Calculated properties

Formula, Space group, Case, Theory, Remark, Isotropic ¹³C hyperfine coupling a [MHz], Axial ¹³C hyperfine coupling b (A∥ = a + 2b) [MHz], Net spin on the atom (in its Voronoi cell) [electrons]
4H-SiC, P6_3mc, "interstitial molybdenum atom (Mo_{i}), 4H polytype, charge +3, spin 3/2, about C3v symmetry, nucleus: C with 4 Si at 1.76 to 1.89 Å, 4.02 Å from the atom with the most spin, mean of 3 alike", DD-PBE0 on HSE06 geometries, the ground state is unsure, 3.26, 1.03, 0.025
diamond (C), -, "selenium substitutional (Se_{C}), charge +1, spin 1/2, about Cs symmetry, nucleus: C with 4 C at 1.54 to 1.57 Å, 2.95 Å from the atom with the most spin, mean of 2 alike", DD-PBE0 on HSE06 geometries, -, 38.8, 0.95, 0.012